Computed values

When Mn at the Fe position in MgHfFe4 (F-43m) (1/16 substitution) is calculated with TM, the DOS near EF (about ±0.4 eV) is 0.847 states/eV per atom, the spin polarization near the Fermi level is -1.44 %, the total spin magnetic moment of the cell is 22.93 μ_B and the maximum spin magnetic moment on a single atom is 1.751 μ_B.
We ran r2SCAN+rVV10 on Co5Se8 (F-43m) and found that its enthalpy of formation is -0.31 eV/atom.
When Cs2BaSrTe2F2 (P4mm) is calculated with DFT (LDA), the V/N is 30.0 Å³/atom.
When Pt at the Au position (5-fold site) in YAu2Al4Si (P4/nmm) (1/8 substitution) is calculated with r2SCAN+D3(BJ)-ATM+SOC, the substitutional energy is -1.36 eV.
We ran r2SCAN+SOC on LaRhSn2(001) (Cmcm) (thickness t = 6.9 Å) and found that its DOS near EF (about ±0.2 eV) is 0.699 states/eV per atom.
We ran DFT-HSE06 on TiPdSi (Pnma) and found that its calculated HOMO-LUMO energy gap ΔEHL is 0.049 eV.
We ran DFT-PBEsol on the (100) surface of Hg5Se2Te3 (I-4m2) (4.5 Å film) and found that its calculated VBM–CBM gap is 0.98 eV.
We ran DFT-r2SCAN on B at the N position (next to 6 Mo) in NbMo2CrN4 (P3m1) (1/16 substitution) and found that its DOS near EF (about ±0.4 eV) is 0.475 states/eV per atom.